crystal & space group & system & functional & remark & result \\
\hline
SiO$_2$(101) (α-cristobalite, single SiOH: 4.9 nm⁻²) & - & C atom (in C4H11N2, which has no bond to the surface; bonded to 2 N and C) of reacted N,N'-dimethylacetamidine (turned into C4H11N2 (with H from the slab, with no bond to the surface)), surface concentration Γ = 0.61 nm⁻² & HSE06 ΔSCF on r²SCAN+rVV10 geometries & its lab check passed, but had no case like this; other products may be lower; less sure, as electrons probably drifted into a level that the hole pulls down & C 1s binding energy (referenced to the vacuum level of the adsorbate-free surface, calibrated to one measured line) 294.07 eV \\
amorphous form of InGaZnO$_4$ & - & O atom (bonded to 1 In and 2 Ga; 2.66 Å from the defect) at an O vacancy holding one H (charge +1; as H on metal; the missing O was bonded to 3 In and 1 Ga; nearest metals Ga at 1.9 Å, In at 2.2 Å, In at 2.4 Å, In at 2.6 Å and Ga at 3.6 Å) & r2SCAN meta-GGA & such values missed their lab check; a learned potential made the glass & NQCC C_Q for ¹⁷O 5.40 MHz; quadrupolar asymmetry parameter η$_Q$ 0.61 \\
SiHMe3 adsorbed on a free monolayer of WSe2 & - & coverage 0.66 per nm², intact & r²SCAN+rVV10 & - & adsorbate net charge from Bader analysis -0.02 e; vacuum level shift upon adsorption 0.10 eV \\
diamond cubic Si & Fd-3m & N on Si's site next to Sn on Si's site, in its lowest form at each charge & DD-r²SCAN & - & lowest eigenvalue of the elastic dipole tensor in charge state -1, with the Fermi level at the VBM (positive for lattice expansion) -14.2 eV; intermediate principal value of the elastic dipole tensor (positive = expansive) for charge state -1, Fermi level at the VBM -14.2 eV; most positive principal value of the elastic dipole tensor for charge state -1, Fermi level pinned at the VBM (positive for an expansive defect) 4.4 eV \\
ZnO:F (P63mc, [F] = 1.2×10²¹ cm⁻³, 2.78% of O sites) & - & neutral dopants in a periodic supercell, undoped r2SCAN lattice parameters, without SOC & r2SCAN meta-GGA & the same calculation in HSE06 missed its lab check & calculated doping-induced band gap change between the host-like band edges -0.061 eV \\
*CH$_3$C(O)N → *CH$_3$CO + *N over Ni(111) & - & - & RPBE//rev-vdW-DF2 & - & E$_{TS}$ − E$_{IS}$, with the adsorbed reactant as initial state 1.14 eV \\
gaseous InH2(NH2)⁺ & - & doublet, cation of: amidodihydridoindium & ωB97X-D3(BJ) & - & Hirshfeld charge of the indium atom 0.80 e; net Hirshfeld charge on each monatomic H ligand of the central In -0.06 e; Hirshfeld fragment charge of the amide (NH2) ligand 0.32 e; unpaired spin population on indium from Hirshfeld analysis 0.03; Hirshfeld spin population of each monatomic H ligand on the central In 0; Hirshfeld spin density on the amido ligand 0.97 \\
gas-phase dissociative ionization e⁻ + SiMeEt → SiMe⁺ + C2H5 + 2 e⁻ & - & - & B2GP-PLYP-D3(BJ)//ωB97X-D3(BJ) & not checked against measurements & thermochemical threshold E$_{th}$(0 K) 9.86 eV \\
gaseous SO2H2 & - & name: dihydridodioxosulfur & CCSD(T)//ωB97X-D3(BJ) & - & first vertical ionization energy 12.22 eV \\
lone Pd adatom on free-standing Cairo-pentagonal monolayer PdSe$_2$ & - & - & HSE06 hybrid DFT & a hybrid suits the metal reservoir poorly; not checked against measurements & formation energy for charge state q = 0, with μ_Pd from face-centered cubic Pd 1.08 eV; ΔE$_f$, neutral charge state, Se-rich conditions 2.38 eV; ΔE$_f$, neutral charge state, Pd-rich conditions 1.08 eV \\
Cl substituting for Rh at the Σ3 (112)[1$\bar{1}$0] symmetric tilt grain boundary in RhAl with the CsCl structure & - & replacing Rh at the most open boundary site, coverage of one solute atom per 0.87 nm² & r2SCAN meta-GGA & not checked against measurements & segregation energy E$_{seg}$ (zero: solute substituting in bulk RhAl, negative: bound) -0.55 eV \\
wurtzite Al0.75Sc0.25N with Ga on 16.7% of the cation sites & - & (0001) film at -1% biaxial strain, one quasi-random Al28Sc12Ga8N48 cell & r²SCAN+rVV10 & not checked against measurements & a 3.195 angstrom; c 5.100 angstrom \\
the gas-phase dissociative electron attachment e⁻ + WO2(OH) → WO2 + OH⁻ & - & - & PBE0-D3(BJ)//ωB97X-D3(BJ) & not checked against measurements & thermochemical threshold E$_{th}$(0 K) 3.70 eV \\
α-AlF$_3$ (11$\bar{2}$0) & - & top Al atom (originally bonded to 5 F) carrying 1 NH3, A = 1.39 nm² per surface cell & r²SCAN+rVV10 & - & Bader charge on Al 2.63 e; total Bader charge of the ligands 0.06 e; Al atom outward displacement 0.16 angstrom; shortest Al–surface bond length 1.84 angstrom; number of surface atoms still bonded to the Al atom 4 \\
Pca2₁ HfO$_2$ with Mg on 6.25% and Ta on 12.5% of the cation sites & - & σ = 0, single SQS configuration, Hf$_{26}$Ta$_4$Mg$_2$O$_{64}$ & r²SCAN+rVV10 & - & ⟨Z*⟩ of Ta 6.13 e; ⟨Z*⟩ of Hf 5.22 e; ⟨Z*⟩ of Mg 2.38 e; ⟨Z*⟩ of O -2.58 e \\
amorphous In-Ga-Zn-O (In:Ga:Zn = 5:1:3) & - & O atom (neighbours Ga at 1.82 Å (which has 4 O), In at 2.08 Å (5 O), In at 2.18 Å (6 O)), pristine, quenched model 3 & r²SCAN ΔSCF & not checked against measurements; a learned potential made the glass & O 1s chemical shift in binding energy, referenced to the average of all O sites in the defect-free film -0.02 eV \\
clean Mo(110) surface & - & reaction [S]* + Mo(CO)6 → [S]Mo(CO)5* + CO at a full inhibitor layer of benzenethiol (bound by PhSH → C6H5* + S* + ½ H2; 2.0 per nm²), 1.54 nm² supercell, gas pressure 10 Pa & transition-state theory on optB88-vdW//r²SCAN+rVV10 & not checked against measurements; with estimated vibrations & Arrhenius activation energy of the gaseous product's desorption step, 250 °C 1.40 eV; lg(k$_{des}$/s⁻¹) for gaseous product desorption, T = 250 °C 5.5 \\
the reaction Ru(Me-amd)2(CO)2(g) + SiH3CH3(g) → RuSi(s) + 2 CH3NCCH2(g) + 2 HCN(g) + 2 CO(g) + 4 H2(g) + CH4(g) & - & Me-amd: N,N'-dimethylacetamidinate & ωB97M(2) with measured sublimation enthalpies and rev-vdW-DF2's formation energy of the solid & the same calculation in ωB97M-V missed its lab check & enthalpy of reaction at 298 K 5.96 eV \\
bare Ru(10-10) & - & reaction aniline → NHPh* + H* (by N-H scission), 0.92 nm² cell & r²SCAN+rVV10 & r2SCAN+rVV10's magnetism here may be an artefact & N–H separation at the saddle point for the bond that breaks 1.41 angstrom; lower bound on the magnitude of the imaginary vibrational frequency at the transition state 1327 1/cm \\
gas-phase dissociative ionization e⁻ + SiH(OEt) → Si(OEt)⁺ + H + 2 e⁻ & - & - & r²SCAN-D4//ωB97X-D3(BJ) & not checked against measurements & thermochemical threshold E$_{th}$(0 K) 9.27 eV \\
amorphous indium zinc oxide with an atomic In:Zn ratio of 1:5 & - & Zn atom (neighbours O at 1.94, 1.94 and 1.95 Å; H at 1.64 Å; nearest metal Zn at 2.97 Å; 1.64 Å from the defect) at interstitial H (charge -1; as H on metal; nearest metals Zn at 1.6 Å, Zn at 1.7 Å, Zn at 2.4 Å, Zn at 2.6 Å and Zn at 3.1 Å) & LAK ΔSCF on r²SCAN geometries & not checked against measurements; a learned potential made the glass; usually not the lowest form at this charge; without the cell's charged background, about 0.2 eV higher per unit of positive charge & Zn 2p chemical shift in binding energy, referenced to the average of all Zn sites in the defect-free film 0.03 eV \\
Cu & Fm$\bar{3}$m, No. 225 & substitutional Mo on the Cu site at the (111) intrinsic stacking fault & PBEsol on r²SCAN geometries & not checked against measurements & segregation energy at the site closest to the fault plane (negative = bound) 0.057 eV; ΔE$_{seg}$ (most favorable site near the fault, negative = segregation favored) -0.016 eV \\
a free-standing (100) film of 8 cation layers cut from tetragonal (P42/nmc) ZrO2 & - & indexed on a 3.6 × 3.6 × 5.2 Å cell, with 3 HF taken up on each face per 37 Å² cell & r²SCAN+rVV10 & not checked against measurements; it may have no barrier to the lower form; sensitive to the arrangement of H; only metastable & mean QTAIM charge of the cations in cation plane 7 from the surface with the higher vacuum level 2.70 e; mean QTAIM charge of the cations in cation plane 8 from the surface with the higher vacuum level 2.72 e \\
an O vacancy with added 2 H near the interface of amorphous HfO2 on amorphous InGa3Zn2O8 & - & 0.2 Å into the amorphous HfO2 from interface 1 & HSE06 hybrid DFT & one site in one model; one charge is only metastable; this method missed its lab check & (+2/0) charge transition level above the a-InGa$_3$Zn$_2$O$_8$ VBM 3.82 eV \\
gaseous AlH(AsH3)⁻ & - & doublet, rearranged, anion of: (arsine)hydridoaluminium & ωB97X-D3(BJ) & - & ZPVE 0.741 eV; lowest harmonic wavenumber ν̃_min 152 1/cm; highest normal-mode frequency (harmonic) 2207 1/cm \\
clean Pt(111) surface & - & one impact of a neutral 6.8 eV Xe atom, angle to normal: 30°, impact parameters: 1.11 Å and 1.77 Å (two top-layer Pt atoms), slab temperature: 0 K, time: at max. force on projectile & r²SCAN+rVV10 on r²SCAN geometries & not checked against measurements; one trajectory, not a mean & potential energy referenced to the undisturbed surface and a distant projectile 3.58 eV \\
a-Si$_2$N$_2$O slab carrying 1.7 NH$_2$, 3.4 OH and 3.4 NH per nm² of surface & - & etch step (*NH)2(*O)SiF + HF(g) → (*NH)2SiF2 + *OH (HF breaking the Si-O back bond), Si–F = 1.59 Å, Si–O = 1.64 Å and Si–N = 1.69/1.71 Å at the reacting Si before scission of its 1.64 Å bond, 1.18 nm² supercell & HSE06-D3(BJ)//r²SCAN+rVV10 & its edge-sharing tetrahedra may be unusually reactive; one patch of a glass that a learned potential made; one site of one small amorphous model; the surface is metastable, as it has a lower form & calculated gap between the highest occupied and lowest unoccupied levels of the thin slab with adsorbed products, including surface states 5.26 eV \\
superlattice built from repeated rutile TiO$_2$/SnO$_2$ (001) bilayers & - & 1 and 3 cation planes in turn, stress-free, space group Cmmm, the ideal rutile cell's axes a ≤ b, single domain at 0 K and fixed strain & DFT-LDA & the same calculation in r2SCAN+rVV10 missed its lab check; undoped rutile TiO2 comes out much too soft & out-of-plane ε$_r$ between E = ±1 MV/cm 18.6; dielectric polarisation induced along the layer normal by a 1 MV cm⁻¹ field 1.56 μC/cm2; energy stored per unit volume at 1 MV/cm along the layer normal 0.78 J/cm³ \\
an extra Mg atom in amorphous sp²-bonded BN & - & charge 0, mean over cells' lowest sites & r2SCAN meta-GGA & not checked against measurements; the glass is a bond-switching model; the glass settled further in some cells & dissolution energy relative to bulk Mg -1.71 eV; formation energy with μ_Mg set to the energy of an isolated Mg atom -3.42 eV \\
zinc-blende BP & F-43m & interstitial As & DD-RSH-CAM & a lower state may be missing; not converged with the cell's size; this method missed its lab check & (+1/0) charge transition level above the VBM 0.67 eV; (+1/0) charge transition level below the CBM 1.28 eV; (0/-1) charge transition level above the VBM 1.22 eV; (0/-1) charge transition level below the CBM 0.73 eV \\
the aqueous cleavage of the Si-Cl bond of SiH(SiH3)2-Cl (a cluster model of silicon after a halogen's etch) by HF & - & 3 further explicit waters, etchant at 1 mol/L, associative path & ωB97M-V/C-PCM//B3LYP-D4 & this method missed its lab check; the change with temperature is unreliable & log10(k$_{Eyring}$/s⁻¹) per bond at 80 °C with 1 mol/L etchant 6.0 \\
amorphous indium gallium oxide with an atomic In:Ga ratio of 1:1 & - & O atom (bonded to 2 In and 1 Ga; 2.94 Å from the defect) at an O vacancy (charge +2; the missing O was bonded to 2 In and 1 Ga; nearest metals In at 2.2 Å, In at 2.4 Å, Ga at 2.8 Å, Ga at 3.1 Å and Ga at 3.4 Å) & HSE06 on r²SCAN geometries & such values missed their lab check; a learned potential made the glass; includes a lasting rearrangement of the glass & NQCC C_Q for ¹⁷O 6.34 MHz \\